Calculated properties

* clean (101̄0) surface of GaN, Cl atom (bonded to Ti, and to Ga of the surface; one of 4 alike) of intact adsorbed TiCl4, coverage 1.01 × 10¹⁴ cm⁻²: HSE06 ΔSCF on r2SCAN+rVV10 geometries (remark: its lab check passed, but had no case like this; partly dissociated, with a bond stretched by over 18%) Cl 2p3/2 binding energy (referenced to the vacuum level of the adsorbate-free surface, calibrated to one measured line) 203.85 eV
* bare Ta(110) slab, Cl atom (in BCl2; bonded to B, and to 3 Ta of the surface) of the adsorbed product of the step BCl3 → BCl2* + Cl*, coverage 0.81 × 10¹⁴ cm⁻²: r2SCAN ΔSCF on r2SCAN+rVV10 geometries (remark: its lab check passed, but had no case like this; the product may have lower forms) EB(Cl 2p3/2) (EF = 0, calibrated to one experimental line) 200.19 eV
* amorphous HfO2 with 6.7 OH per nm², Cl atom (bonded to Hf of the surface) of reacted SiH3Cl (split into SiH3 (on O) and Cl (on Hf)), coverage 0.84 per nm²: r2SCAN ΔSCF on r2SCAN+rVV10 geometries (remark: its lab check passed, but had no case like this; one small patch, and a learned potential made the glass; other products may be lower) Cl 2p3/2 binding energy (referenced to the vacuum level of the adsorbate-free surface, calibrated to one measured line) 202.79 eV
* bare β-Ga2O3(010), Cl atom (in Cl2Si; bonded to Si; one of 2 alike) of reacted SiCl4 (split into Cl2Si (on O) and 2 × Cl (on Ga)), coverage 0.73 per nm²: r2SCAN ΔSCF on r2SCAN+rVV10 geometries (remark: its lab check passed, but had no case like this; the surface is metastable, as it has a lower form; other products may be lower) Cl 2p3/2 binding energy (referenced to the vacuum level of the adsorbate-free surface, calibrated to one measured line) 205.61 eV
* clean (100) surface of TiN, Cl atom (bonded to Ti of the surface; one of 2 alike) of the adsorbed product of the step TiCl3* → TiCl2* + Cl* (earlier: TiCl4 dissociates at its bond to Cl), coverage 0.86 × 10¹⁴ cm⁻²: RPBE ΔSCF on r2SCAN+rVV10 geometries (remark: its lab check passed, but had no case like this; the product may have lower forms) EB(Cl 2p3/2) (EF = 0, calibrated to one experimental line) 197.94 eV
* clean Si(100)-p(2×2) surface with asymmetric dimers, Cl atom (bonded to Mo, and to Si of the surface) of intact adsorbed MoO2Cl2, coverage 0.85 × 10¹⁴ cm⁻²: HSE06 ΔSCF on r2SCAN+rVV10 geometries (remark: its lab check passed, but had no case like this; at best metastable, as a reacted form is lower) Cl 2p3/2 binding energy (referenced to the vacuum level of the adsorbate-free surface, calibrated to one measured line) 204.85 eV
* hydroxylated (111) surface of bixbyite-type Y₂O₃ with a bridging OH coverage of 3.1 nm⁻², Cl atom (in ClMoO2; bonded to Mo, and to Y of the surface) of reacted MoO2Cl2 (split into ClMoO2 (on O and Y) and Cl (on Y)), coverage 0.52 × 10¹⁴ cm⁻²: r2SCAN ΔSCF on r2SCAN+rVV10 geometries (remark: its lab check passed, but had no case like this; other products may be lower) Cl 2p3/2 binding energy (referenced to the vacuum level of the adsorbate-free surface, calibrated to one measured line) 202.62 eV
* bare Ir(111), Cl atom (in Cl4Mo; bonded to Mo) of the adsorbed product of the step MoCl5 → MoCl4* + Cl*, coverage 0.98 per nm²: r2SCAN ΔSCF on r2SCAN+rVV10 geometries (remark: its lab check passed, but had no case like this; the product may have lower forms) EB(Cl 2p3/2) (EF = 0, calibrated to one experimental line) 197.79 eV